First-principles data

When Pd2LaSb2(1 0 0) surface (P4/nmm) (9.2 Å thin film) is calculated with DFT (LDA), the density of states within about 0.2 eV of the Fermi level is 0.518 states/eV per atom.